r2SCAN gives the C self-interstitial next to an O interstitial defect in 4H-silicon carbide (4H polytype, charge 0, C1 symmetry, local vibrational mode: the 3rd highest of 6, shared by the defect's C and O) an isotope shift of the harmonic wavenumber (¹³C in place of ¹²C at the defect's C) of -3.9 cm-1, an isotope shift of the harmonic wavenumber (¹⁸O in place of ¹⁶O at the defect's O) of -26.8 cm-1 and an isotope shift of the harmonic wavenumber (¹³C in place of ¹²C at a C 1.48 Å from the defect's O) of -7.5 cm-1. r2SCAN gives a H interstitial defect next to the O self-interstitial in monoclinic hafnium dioxide (space group P2₁/c) (charge -1, C1 symmetry, local vibrational mode: the 2nd highest of 3, a bend or wag of H across its bond to O) an isotope shift of the harmonic wavenumber (¹⁸O in place of ¹⁶O at the defect's O) of -1.7 cm-1. r2SCAN gives Sb on Si's site next to interstitial H in diamond cubic Si (space group Fd-3m) (charge 0, C3v symmetry, local vibrational mode: the highest of 2, mainly a stretch of Si-H) an isotope shift of the harmonic wavenumber (D in place of the defect's H) of -492.5 cm-1, a harmonic H/D wavenumber ratio (D in place of the defect's H) of 1.397 and an isotope shift of the harmonic wavenumber (³⁰Si in place of ²⁸Si at a Si 1.56 Å from the defect's H) of -1.3 cm-1. r2SCAN gives substitutional C on the Si site next to the O self-interstitial in alpha-quartz silicon dioxide (charge 0, C1 symmetry, local vibrational mode: the highest of 5, in a phonon gap) (remark: its lab check passed, but had no case like this) an isotope shift of the harmonic wavenumber (¹³C in place of ¹²C at the defect's C) of -20.2 cm-1 and an isotope shift of the harmonic wavenumber (¹⁸O in place of ¹⁶O at the defect's O) of -3.4 cm-1.